Calculated properties

An O atom (bonded to 2 Ga and 1 Zn at 1.83 to 1.92 Å) in amorphous InGaZnO4 quenched at 270 K/ps (quenched sample no. 8, free of defects) was studied in r2SCAN with semicore states (remark: such values missed their lab check; a learned potential made the glass), where its oxygen-17 quadrupolar coupling C_Q equals 4.62 MHz.
An O atom (bonded to 2 Ga and 1 Zn; 2.95 Å from the defect) at an O vacancy holding one H (charge -1; as H on metal; the missing O was bonded to 1 In, 1 Ga and 1 Zn; nearest metals Zn at 1.8 Å, In at 2.3 Å, Ga at 2.8 Å, Zn at 3.2 Å and Ga at 3.5 Å) in amorphous In-Ga-Zn oxide (In:Ga:Zn = 1:3:2) was studied in HSE06 on r2SCAN geometries (remark: such values missed their lab check; a learned potential made the glass; metals trap two of the electrons, and in HSE06 such forms are almost never as stable as charge +1; includes a lasting rearrangement of the glass; the sign means little, as η is near 1), where its oxygen-17 quadrupolar coupling C_Q equals 5.45 MHz.
Within HSE06 on r2SCAN geometries, an O atom (bonded to 2 In, 1 Ga and 1 Zn at 1.91 to 2.15 Å) in amorphous In-Ga-Zn-O (In:Ga:Zn = 4:1:1) (quenched sample no. 2, free of defects) (remark: such values missed their lab check; a learned potential made the glass) is found to have an oxygen-17 quadrupolar coupling C_Q of 3.36 MHz.